Simulation summary

Crystal; Case; Method; Remark; Stable charge state at the a-InGaZnO4 VBM [e]; Stable defect charge for the Fermi level at the bottom of the conduction band of amorphous InGaZnO4 [e]
an O vacancy with added 2 F near the interface of amorphous SiO2 on amorphous InGaZnO4; 0.8 Å into the amorphous InGaZnO4 from interface 1; r2SCAN; "one site in one model; shallow levels aren't counted; includes a wider rearrangement of the stack"; 2; 0.00
In_Al near the a-Al2O3/a-InGaZnO4 interface; 0.2 Å into the amorphous InGaZnO4 from interface 1, at a site bonded to 5 O; HISS; "one site in one model; shallow levels aren't counted"; 2; 0.00